Calculations on Mg at the Al position complexed with Mg at the Al position (Mg_Al–Mg_Al) in aluminum nitride (charge 0, spin 1, about Cs symmetry, nucleus: Al with 4 N at 1.86 to 1.90 Å, 1.87 Å from the atom with the most spin, mean of 2 alike) with r2SCAN on HSE06 geometries (remark: the isotropic part lacks core polarization) yield an a_iso(²⁷Al) of -12.6 MHz and an axial part b of the aluminum-27 hyperfine interaction (A∥ = A_iso + 2b) of 0.28 MHz.